First-principles data

compound; functional; remark; barrier height from the separately adsorbed reactants [eV]
Langmuir–Hinshelwood step AlH3Cl* + RuCl3* → RuHCl3* + AlH2Cl* on Ru(0001); rev-vdW-DF2; "this method missed its lab check; only an estimate, as no saddle converged"; 0.56
reaction Mo(CH2CHCH2)Cp(CO)2* + O* → Mo(cyclo[CCHCHCHCH])(CH2CHCH2)(CO)2* + OH* on Mo(110); rev-vdW-DF2; this method missed its lab check; 1.62